DFT results

We ran r2SCAN-L on Ta2VCo3 (space group R-3m) and found that its electronic DOS in a window of about ±0.4 eV centered on the Fermi energy is 1.081 states/eV per atom.
When tantalum disilicide (space group Fddd) is calculated with SCAN+rVV10, the electronic DOS in a window of about ±0.4 eV centered on the Fermi energy is 0.261 states/eV per atom.
We ran GAM on In6Bi3Te2Se (space group C2/m) and found that its electronic DOS in a window of about ±0.4 eV centered on the Fermi energy is 0.532 states/eV per atom.
We ran PBEsol+D3(BJ) on Mg6Ga3Si2Ge (space group C2) (-1.6% biaxial strain parallel to (001)) and found that its electronic DOS in a window of about ±0.4 eV centered on the Fermi energy is 0.222 states/eV per atom.
We ran DFT-LDA on Hf2Ru (space group P4/mmm) and found that its electronic DOS in a window of about ±0.4 eV centered on the Fermi energy is 0.736 states/eV per atom.
When Ba6NaCd2In3 (space group Immm) (-1% biaxial strain in the (010) plane) is calculated with r2SCAN meta-GGA, the electronic DOS in a window of about ±0.4 eV centered on the Fermi energy is 0.771 states/eV per atom, the energy relative to the unstrained structure is 0.770 meV/atom and the ⟨σ∥⟩ (tension positive) is -0.351 GPa.
We ran r2SCAN+D3(BJ) on LuWO4 (space group P2/c) (under biaxial strain of +2.4% in the (010) plane, other dimensions fixed) and found that its electronic DOS in a window of about ±0.4 eV centered on the Fermi energy is 0.411 states/eV per atom, its energy relative to the unstrained structure is 17.61 meV/atom and its ⟨σ∥⟩ (tension positive) is 9.443 GPa.
When TiIrPt2 (space group P4/mmm) is calculated with SOGGA, the electronic DOS in a window of about ±0.4 eV centered on the Fermi energy is 0.489 states/eV per atom.
We ran HSE06 hybrid DFT on Ta2W2Cu (space group I4/mmm) and found that its electronic DOS in a window of about ±0.4 eV centered on the Fermi energy is 0.440 states/eV per atom.
When Ti2FeAl3 (space group R-3m) is calculated with DFT (PBEsol), the electronic DOS in a window of about ±0.4 eV centered on the Fermi energy is 1.050 states/eV per atom, the near-EF spin polarization is -6.07 %, the highest zone-center phonon frequency of the computed cell is 553.5 cm⁻¹ and the maximum local spin moment is 1.322 μB.
We ran DFT-LDA on HfV2In4 (space group I4/mmm) and found that its electronic DOS in a window of about ±0.4 eV centered on the Fermi energy is 0.696 states/eV per atom.
When TiSn2 (space group I4/mcm) is calculated with HSE06 hybrid DFT, the electronic DOS in a window of about ±0.4 eV centered on the Fermi energy is 0.413 states/eV per atom and the highest zone-center phonon frequency of the computed cell is 294.6 cm⁻¹.
When WTiSe3Te (space group P3m1) (-4.5% biaxial strain parallel to (0001)) is calculated with rev-vdW-DF2, the electronic DOS in a window of about ±0.4 eV centered on the Fermi energy is 0.430 states/eV per atom, the energy relative to the unstrained structure is 44.97 meV/atom and the ⟨σ∥⟩ (tension positive) is -7.314 GPa.
We ran DFT (PBEsol) on Ti3Fe2Pd (space group P4/mmm) and found that its electronic DOS in a window of about ±0.4 eV centered on the Fermi energy is 0.716 states/eV per atom.
We ran DFT (PBEsol) on PtAg3 (space group Pm-3m) and found that its electronic DOS in a window of about ±0.4 eV centered on the Fermi energy is 0.326 states/eV per atom.
When TaPt2 (space group I4/mmm) is calculated with DFT (PBEsol), the electronic DOS in a window of about ±0.4 eV centered on the Fermi energy is 0.398 states/eV per atom and the highest zone-center phonon frequency of the computed cell is 181.3 cm⁻¹.